Computed values

formula, system, theory, remark, segregation energy from an interstitial site in bulk NiSi (negative if bound) (most stable site) [eV]
interstitial N at the coincidence interface of Pnma NiSi(010) with Ta-terminated WC-type TaN(0001), "areal solute density 1/1.42 nm⁻², commensurate 5:19 surface cells, θ = 7.4°, ε(TaN) = 3.5%, -3%", RPBE, "not checked against measurements; an idealized interface, with no sites tried inside the TaN", -2.93